{"compound": "EuInN", "space_group": "P4/nmm", "method": "r2SCAN meta-GGA", "quadrupole coupling size (N) [MHz]": 1.86, "highest NQR line (N) [MHz]": 1.39}
{"compound": "CIPS (CuInP2S6)", "space_group": "Cc", "method": "r2SCAN+rVV10", "mean Bader charge (Cu) [e]": 0.56, "mean Bader charge (In) [e]": 1.41, "mean Bader charge (P) [e]": 1.25, "mean Bader charge (S) [e]": -0.75}